Computed values

Calculations on BaCN2 (R-3m) with evGW0@r²SCAN yield a calculated Eg of 4.62 eV.
With PBEsol+DMFT, we obtain for Nb2CuAl3 (R-3m) a calculated Eg of 0.00 eV.
With HSEsol, we obtain for monoclinic I5In2Rb3 (C2/m) a calculated Eg of 3.12 eV.
With M05-2X, we obtain for orthorhombic Hg2PbSeTe3Zn (Pmm2) (fixed ZnCdHg2SeTe3 cell) a calculated Eg of 2.40 eV.
Calculations on TiGeO4 (I-4m2) (+1% biaxial strain in the (001) plane) with hybrid DFT (HSE06) yield a calculated Eg of 3.98 eV.
Calculations on orthorhombic CaSn (Cmcm) with DFT (PBEsol) yield a calculated Eg of 0.00 eV.
Calculations on In5As4Sb (Imm2) with MN15 yield a calculated Eg of 0.79 eV.
With LC-ωPBE, we obtain for monoclinic AlCsTe2 (C2/c) a calculated Eg of 7.42 eV.
Calculations on trigonal C3Nb4Zr2 (P-3m1) (fixed Ti2Nb4C3 cell) with hybrid DFT (HSE06) yield a calculated Eg of 0.00 eV.
With HISS+SOC, we obtain for double perovskite Ba2O6SbY (Fm-3m) a calculated Eg of 7.09 eV.
With HISS, we obtain for monoclinic BaCaSr2Te4 (P2/m) a calculated Eg of 2.65 eV.
With DFT (PBEsol), we obtain for wurtzite gallium(III) nitride (-1.2% strain applied along the [1-100] axis) a calculated Eg of 1.88 eV. Experiment gives unstrained GaN (hexagonal, P63mc) a band gap of 3.36 eV (300 K).
With HSEsol, we obtain for rhombohedral C2MgO6Sr (R-3) a calculated Eg of 7.00 eV.
With hybrid DFT (HSE06), we obtain for tetragonal AgPt2Sc (P4/mmm) a calculated Eg of 0.00 eV.
Calculations on BaLiP (P63/mmc) with SCAN0 yield a calculated Eg of 2.49 eV.
Calculations on cubic Ca3MgO4 (P-43m) with HISS yield a calculated Eg of 5.24 eV.